Computed values

Ta4CoP (P4/mcc), (101) surface, 5.7 Å film
functional: HSEsol
electronic density of states near the Fermi level (within about 0.2 eV): 0.519 states/eV per atom

CoNi2Zn (I4/mmm), (100) surface, 5.3 Å film
functional: PBEsol
electronic density of states near the Fermi level (within about 0.2 eV): 1.297 states/eV per atom
electron spin polarization in an energy window around E_F: -72.71 %
maximum site-projected spin moment: 1.920 μB

ZrTa2C (Cmmm, orthorhombic), (100) facet, t_film = 9.6 Å
functional: r2SCAN+rVV10
electronic density of states near the Fermi level (within about 0.2 eV): 0.639 states/eV per atom

Hf3Ir2RhAl3 (P-62m, hexagonal)
functional: r2SCAN
electronic density of states near the Fermi level (within about 0.2 eV): 0.445 states/eV per atom

Au3In4Sn2 (I-4m2), (100) surface, 7.0 Å film
functional: vdW-DF
remark: doubtful
electronic density of states near the Fermi level (within about 0.2 eV): 0.502 states/eV per atom

TiHg, (101)-oriented slab, roughly 14 angstroms thick
functional: r2SCAN
electronic density of states near the Fermi level (within about 0.2 eV): 0.648 states/eV per atom
electron spin polarization in an energy window around E_F: 22.31 %
maximum site-projected spin moment: 1.105 μB

YPt4Ge (Pmma, orthorhombic), (001) facet, t_film = 20.5 Å
functional: r2SCAN+SOC
electronic density of states near the Fermi level (within about 0.2 eV): 0.355 states/eV per atom

mitrofanovite Pt3Te4, (11-20) facet, t_film = 4.0 Å
functional: MS-B86bl
electronic density of states near the Fermi level (within about 0.2 eV): 0.649 states/eV per atom

Y2ScCu3 (P4/mmm)
functional: PBEsol
electronic density of states near the Fermi level (within about 0.2 eV): 0.621 states/eV per atom

BaCuSi (P4/nmm), (100) surface, 4.2 Å film
functional: r2SCAN
remark: doubtful
electronic density of states near the Fermi level (within about 0.2 eV): 0.533 states/eV per atom

Hf6Sb2As, (10-10)-oriented slab, with a thickness of about 13 Å, orientation given in the ordered crystal's own axes
functional: MGGAC
electronic density of states near the Fermi level (within about 0.2 eV): 0.574 states/eV per atom

HfTiV2Se8 (C2/m, monoclinic), 2D form, 1 layer thick
functional: r2SCAN
electronic density of states near the Fermi level (within about 0.2 eV): 0.275 states/eV per atom
electron spin polarization in an energy window around E_F: 63.79 %
maximum site-projected spin moment: 1.409 μB

Sr6MgAg (I4/mmm, tetragonal), (100) facet, t_film = 14.3 Å
functional: BLYP
electronic density of states near the Fermi level (within about 0.2 eV): 0.910 states/eV per atom

Cu8Al (I4/mmm, tetragonal), (110) facet, t_film = 10.8 Å
functional: r2SCAN
remark: doubtful
electronic density of states near the Fermi level (within about 0.2 eV): 0.379 states/eV per atom

CaNiSi2 (P63/mmc, hexagonal), (11-20) facet, t_film = 5.8 Å
functional: HISS
remark: doubtful
electronic density of states near the Fermi level (within about 0.2 eV): 0.338 states/eV per atom

NbMo4Cr (P4/mmm, tetragonal)
functional: HSE06
electronic density of states near the Fermi level (within about 0.2 eV): 0.501 states/eV per atom

Ir8Rh (I4/mmm, tetragonal), (100) facet, t_film = 8.1 Å
functional: r2SCAN
electronic density of states near the Fermi level (within about 0.2 eV): 1.127 states/eV per atom

MgCu5 (C2/m, monoclinic), (110) facet, t_film = 10.0 Å
functional: LDA
electronic density of states near the Fermi level (within about 0.2 eV): 0.340 states/eV per atom

WRhPtNi (I-4m2, tetragonal)
functional: r2SCAN
electronic density of states near the Fermi level (within about 0.2 eV): 0.590 states/eV per atom
average Fermi velocity: 4.291 10⁵ m/s

Zr4CN3 (P4/mmm, tetragonal), (110) facet, t_film = 9.2 Å
functional: LDA
electronic density of states near the Fermi level (within about 0.2 eV): 0.297 states/eV per atom

BaPt2CuGa4 (R-3m, rhombohedral), (10-10) facet, t_film = 4.9 Å
functional: HSE06
remark: doubtful
electronic density of states near the Fermi level (within about 0.2 eV): 0.320 states/eV per atom

Y2Cu2O5 (C2/m, monoclinic)
functional: r2SCAN
electronic density of states near the Fermi level (within about 0.2 eV): 0.282 states/eV per atom

U2PN2 (P-3m1)
functional: r2SCAN-L
electronic density of states near the Fermi level (within about 0.2 eV): 0.965 states/eV per atom
electron spin polarization in an energy window around E_F: 88.57 %
maximum site-projected spin moment: 1.498 μB
experiment: ordered moment 1.7 μB (for U, 4.2 K)

Co4Cu, (110)-oriented slab, t_film ≈ 12 Å, surface ∥ parent {210}_cubic, outermost Co → Ru
functional: HSE06
electronic density of states near the Fermi level (within about 0.2 eV): 0.278 states/eV per atom
electron spin polarization in an energy window around E_F: -25.63 %
maximum site-projected spin moment: 2.190 μB

SrPd2P4, (100)-oriented slab, ≈10-Å-thick layer with the outermost P substituted by As, indices in the ordered crystal's lattice basis
functional: BEEF-vdW
electronic density of states near the Fermi level (within about 0.2 eV): 0.169 states/eV per atom

LaIrIn4 (Pmma), (001) surface, 22.3 Å film
functional: r2SCAN+SOC
electronic density of states near the Fermi level (within about 0.2 eV): 0.295 states/eV per atom

NiAu5 (C2/m, monoclinic), (100) facet, t_film = 8.7 Å
functional: HSE06
electronic density of states near the Fermi level (within about 0.2 eV): 0.374 states/eV per atom

VCrFe2 (F-43m)
functional: AM05
electronic density of states near the Fermi level (within about 0.2 eV): 1.174 states/eV per atom
electron spin polarization in an energy window around E_F: 42.34 %
maximum site-projected spin moment: 1.821 μB

Co4CuAl5 (P4/mmm, tetragonal), (110) facet, t_film = 8.0 Å
functional: HSE12s
electronic density of states near the Fermi level (within about 0.2 eV): 0.248 states/eV per atom

Rh3Al4 (R-3m)
functional: vdW-DF3-opt1
electronic density of states near the Fermi level (within about 0.2 eV): 0.472 states/eV per atom

ZrAuCu (P-6m2, hexagonal), (11-20) facet, t_film = 8.9 Å
functional: r2SCAN+SOC
electronic density of states near the Fermi level (within about 0.2 eV): 0.904 states/eV per atom

Ru4NiSi5 (C2/m, monoclinic), (100) facet, t_film = 17.6 Å
functional: PBEsol
electronic density of states near the Fermi level (within about 0.2 eV): 0.511 states/eV per atom